We ran r2SCAN meta-GGA on MgFe2O3 (No. 12) and found that its volume is 9.6 Å³/atom.